First-principles data

Task: estimate the DFT-HSE06 result for In14AlSb3As12 (I-4).
Answer: calculated E_gap 0.45 eV

Task: estimate the r2SCAN+U+rVV10 result for MnHfMoO7 (P-3, no. 147).
Answer: calculated Eg (direct) 2.54 eV and calculated E_gap with SO coupling 2.53 eV

Q: What does DFT-HSE06 give for NiCr7N8 (P4/mmm, no. 123)?
A: The calculated E_gap is 0.00 eV.

Q: What does DFT-r2SCAN give for the (311) surface plane of calcium indate (CaIn2O4) (Fd-3m, no. 227)?
A: The surface energy per unit area is 1.32 J/m2.

Q: What does DFT-HSE06 give for CaB3N4H (P21/c, no. 14)?
A: The calculated E_gap is 4.59 eV.

Task: estimate the DFT-r2SCAN result for PbAl2Si2O8 (P-3, no. 147).
Answer: ΔHf -2.89 eV atom⁻¹

Task: estimate the r2SCAN+rVV10 result for ZrGe8Si3Se24 (211) (P1, no. 1).
Answer: surface energy per unit area 0.54 J/m2

Q: What does r2SCAN+rVV10 give for Li2MoTe2 (R-3c, no. 167)?
A: The compression modulus is 31 GPa.